We ran PBEsol+DMFT on cubic CuFe2Si (Fm-3m) and found that its largest long-lived d-shell local moment in the paramagnetic state is 0.814 μ_B, its largest equal-time local magnetic moment of any d shell is 1.865 μ_B and its quasiparticle mass renormalization is 1.947.
When tetragonal Au3FeTi4 (P4/mmm) (+0.75% biaxial strain in the (110) plane) is calculated with DFT (PBEsol), the D(E) averaged from about 0.2 eV below to about 0.2 eV above E_F is 1.126 states/eV per atom, the strain energy per atom is 0.883 meV atom⁻¹ and the avg. in-plane stress (+ = tension) is 1.400 GPa.
When a sheet of Sn2SeTe (+2% biaxial strain in its plane) is calculated with DFT (PBEsol), the conduction band minimum below the vacuum level is 3.6 eV.
We ran r2SCAN meta-GGA on Ba2Al2O5 (P4/mmm) (remark: doubtful: two programs disagree under PBEsol) and found that its E_f is -3.1 eV atom⁻¹.
We ran PET-MAD-S 1.6 (machine-learned potential) on tetragonal BaPbY (I4/mmm) and found that its E_f is -0.7 eV atom⁻¹.
When monoclinic C6Cl2FN3O6 (C2) (at 1.5 GPa) is calculated with HSE06+D3, the atomic volume is 13 Å^3/atom.
When trigonal Bi2CoO6 (P-31m) is calculated with r2SCAN meta-GGA, the atomic volume is 13 Å^3/atom.
We ran r2SCAN meta-GGA on Pd2Au3CuIn3 (P-62m) (at 5 GPa) and found that its atomic volume is 17 Å^3/atom.
We ran N12 on trigonal Ag3Au3CuIn5 (P3m1) and found that its atomic volume is 22 Å^3/atom.
When AgInTe2 (I-42d) (+0.5% biaxial strain in the (100) plane) is calculated with HSEsol, the theoretical minimum direct energy gap is 0.867 eV. As measured, unstrained AgInTe2 (I-42d) has a smallest direct gap of 1.12 eV (300 K, absorption).
When tetragonal Al4Ba (I4/mmm) (+1.5% biaxial strain in the (001) plane) is calculated with r2SCAN meta-GGA, the atomic volume is 24 Å^3/atom.
We ran HSE12s on orthorhombic AlScSnZn (Pmmm) (remark: without LO-TO splitting) and found that its ω_max(Γ) is 288 cm-1.
We ran MACE-MPA-0 (machine-learned potential) on rhombohedral Cd4MgSe2Te3 (R3m) and found that its isotropic shear modulus μ (Hill approximation) is 12.61 GPa, its VRH-averaged elastic modulus E is 33.88 GPa, its elastic stiffness constant C11 is 57.55 GPa, its elastic stiffness constant C12 is 27.85 GPa, its elastic stiffness constant C13 is 23.22 GPa and its elastic stiffness constant C33 is 61.50 GPa.
When cubic AlCr (Pm-3m) is calculated with CHGNet 0.3.0 (machine-learned potential) (remark: not the ground state), the speed of sound (longitudinal, polycrystalline) is 5.440 km s⁻¹, the S-wave velocity of the polycrystalline material is 1.960 km s⁻¹ and the θ_D from elastic constants is 278.3 K.
We ran DFT (PBEsol) on orthorhombic Cd2Hg2MgTe5 (Imm2) (+1.5% biaxial strain in the (001) plane) and found that its atomic volume is 34 Å^3/atom.
We ran SCAN on BaHfSe3 (Amm2) and found that its m_h* (harmonic average over directions) is 0.482 mₑ and its median optical transition energy E_med is 3.578 eV.
We ran evGW@r²SCAN on monoclinic Rb2S4Sn2Sr (C2/m) (+1% biaxial strain in the (001) plane) and found that its theoretical VBM–CBM gap is 2.0 eV.
We ran optB86b-vdW+U on monoclinic Cl6GeMn2 (C2/m) (spins up-down-up-down) and found that its net magnetic moment μ is 0.0 μB per atom.
We ran DFT (PBEsol) on Al6NP4As (P3m1) (at 4 GPa) and found that its atomic volume is 18 Å^3/atom.
When tetragonal Al4As3GaN2 (I-4m2) is calculated with HSE06 hybrid DFT, the E_f is -0.5 eV atom⁻¹.
When a 2D form of Nb2S3Te is calculated with r²SCAN+rVV10, the D(E) averaged from about 0.2 eV below to about 0.2 eV above E_F is 0.752 states/eV per atom.
When cubic In2OTi6 (Fm-3m) is calculated with DFT (PBEsol) (remark: doubtful: the gap is so narrow that the bands may be crossed or inverted), the theoretical VBM–CBM gap is 0.1 eV.
We ran PBEsol+SOC on tetragonal AgAl3Mn2 (P4/mmm) and found that its net magnetic moment μ is 0.7 μB per atom.
We ran r2SCAN meta-GGA on tetragonal C4MoTi3 (I4/mmm) and found that its D(E) averaged from about 0.2 eV below to about 0.2 eV above E_F is 0.287 states/eV per atom.